Task: estimate the PBE result for In1 P2 Tl1 (space group No. 160) (+2% (11-20) biaxial strain, out-of-plane dimension fixed).
Answer: average distance from each atom to its closest neighbor 2.631 Å, minimum distance from P to its nearest neighbors 2.621 Å and longest P bond length in the first coordination shell 2.693 Å

Task: estimate the PBEsol result for Nb1 O6 Sr2 Ti1 (space group No. 123) (+1% (001) biaxial strain, out-of-plane dimension fixed).
Answer: average distance from each atom to its closest neighbor 2.153 Å, minimum distance from Nb to its nearest neighbors 1.985 Å and longest Nb bond length in the first coordination shell 2.003 Å

Q: What does PBEsol give for a sheet of In6TeS5 (-0.75% uniaxial strain along a shortest lattice vector)?
A: The average distance from each atom to its closest neighbor is 2.539 Å, the thickness t measured between outermost atomic centres is 5.515 Å, the minimum distance from S to its nearest neighbors is 2.505 Å, the longest S bond length in the first coordination shell is 2.529 Å and the in-plane strain perpendicular to the loading direction is 0.223 %.

Task: estimate the PBEsol result for B2 Co1 Fe1 Ni2 (space group No. 42) (under uniaxial strain of +2.4% in the [010] direction, other dimensions fixed).
Answer: average distance from each atom to its closest neighbor 2.117 Å, minimum distance from Co to its nearest neighbors 2.153 Å and longest Co bond length in the first coordination shell 2.677 Å

Task: estimate the PBEsol result for Ba1 O6 Pb2 Sr1 (space group No. 225) (cell parameters taken from BaSrTi<sub>2</sub>O<sub>6</sub>).
Answer: average distance from each atom to its closest neighbor 2.134 Å and mean distance between the lead site and the 6 closest atoms 1.971 Å

Q: What does PBEsol give for B1 zirconium nitride (under uniaxial strain of -2.4% in the [110] direction, other dimensions fixed)?
A: The average distance from each atom to its closest neighbor is 2.249 Å, the minimum distance from N to its nearest neighbors is 2.249 Å and the longest N bond length in the first coordination shell is 2.276 Å.

Task: estimate the PBE result for Al1 In1 N2 (space group No. 156) (under uniaxial strain of +3% in the [0001] direction, other dimensions fixed).
Answer: average distance from each atom to its closest neighbor 1.990 Å, minimum distance from In to its nearest neighbors 2.135 Å and longest In bond length in the first coordination shell 2.252 Å

Q: What does PBE give for GaAl2N3 (space group Cm) (+3% uniaxial strain along [100], other dimensions held)?
A: The average distance from each atom to its closest neighbor is 1.928 Å, the minimum distance from Al to its nearest neighbors is 1.912 Å and the longest Al bond length in the first coordination shell is 1.956 Å.

Task: estimate the PBEsol result for copper gallium oxide (CuGaO<sub>2</sub>) (space group No. 194) (cell parameters taken from CuInO<sub>2</sub>).
Answer: average distance from each atom to its closest neighbor 1.964 Å and mean distance between the gallium site and the 6 closest atoms 2.149 Å

Q: What does PBE give for In1 N5 Sc4 (space group No. 71) (+1.6% (010) biaxial strain, out-of-plane dimension fixed)?
A: The average distance from each atom to its closest neighbor is 2.261 Å, the minimum distance from Sc to its nearest neighbors is 2.242 Å and the longest Sc bond length in the first coordination shell is 2.326 Å.

Task: estimate the PBEsol result for a 2D sheet of Nb1 S1 Se1.
Answer: average distance from each atom to its closest neighbor 2.499 Å, thickness t measured between outermost atomic centres 3.221 Å, lattice parameter a 3.360 Å and mean distance between the niobium site and the 6 closest atoms 2.523 Å

Q: What does PBEsol give for Cs1 F2 K1 (space group No. 123) (cell parameters taken from CsRbF<sub>2</sub>)?
A: The average distance from each atom to its closest neighbor is 2.901 Å and the mean distance between the potassium site and the 6 closest atoms is 2.904 Å.

Task: estimate the PBE result for Mg1 O2 Zn1 (space group No. 160) (+1.6% (0001) biaxial strain, out-of-plane dimension fixed).
Answer: average distance from each atom to its closest neighbor 2.010 Å, minimum distance from O to its nearest neighbors 2.008 Å and longest O bond length in the first coordination shell 2.035 Å

Task: estimate the PBEsol result for K1 La1 O6 Zr2 (space group No. 123) (cell parameters taken from KLaTi<sub>2</sub>O<sub>6</sub>).
Answer: average distance from each atom to its closest neighbor 2.092 Å and mean distance between the zirconium site and the 6 closest atoms 1.963 Å

Task: estimate the PBE result for MgZnSi2N4 (space group P21) (-4.5% uniaxial strain along [001], other dimensions held).
Answer: average distance from each atom to its closest neighbor 1.804 Å, minimum distance from Si to its nearest neighbors 1.723 Å and longest Si bond length in the first coordination shell 1.756 Å

Q: What does r²SCAN give for Nb6BiSb (space group Pm-3) (+3% shear strain between [001] and [110])?
A: The average distance from each atom to its closest neighbor is 2.707 Å, the minimum distance from Nb to its nearest neighbors is 2.623 Å and the longest Nb bond length in the first coordination shell is 3.321 Å.